formula & symmetry & system & functional & remark & result \\
\hline
decomposition of surface-bound HCHO to surface-bound HCO and H on Mo(110) with 8.9 coadsorbed Cl atoms per nm² & - & simulation cell of 1.12 nm² in the surface plane & rev-vdW-DF2 & this method missed its lab check on clean surfaces' barriers; the layer rearranges into a higher form than its reference, and a lower one may exist; any barrier to entering the layer is left out & transition-state energy referenced to the vapour-phase reactant -0.10 eV \\
Ta2N & P-31m & Cr solute, chemical-potential range limited by precipitation of the pure elements or by vacancies forming spontaneously, without other compounds as competing phases & PBEsol on r2SCAN geometries & not checked against measurements & equilibrium interstitial diffusion activation energy Q in the Ta-rich limit, measured from its lowest-energy site 5.55 eV; equilibrium interstitial diffusion activation energy Q in the N-rich limit, measured from its lowest-energy site 7.14 eV \\
single Cu adatom on the Ta_0.75Cr_0.25 top layer of Ta(110) & - & - & DFT-PBEsol & not checked against measurements; the search for paths was incomplete; a saddle lies slightly off the traced path; the added element's arrangement is assumed & lowest hopping diffusion barrier 0.619 eV; surface exchange barrier 1.128 eV \\
NbN & Fm-3m & pulled along [111] under a steady isostatic pressure of 8 GPa, otherwise free to deform, stress and strain zeroed after pressurization & DFT-PBEsol & in r2SCAN the structure is unstable, or nearly so, even before it's strained & tensile Cauchy stress σ at a strain of 42.5% 105.6 GPa; tensile Cauchy stress σ at a strain of 45% 108.6 GPa; tensile Cauchy stress σ at a strain of 47.5% 110.6 GPa; tensile Cauchy stress σ at a strain of 50% 111.8 GPa; tensile Cauchy stress σ at a strain of 52.5% 112.3 GPa; tensile Cauchy stress σ at a strain of 55% 112.0 GPa \\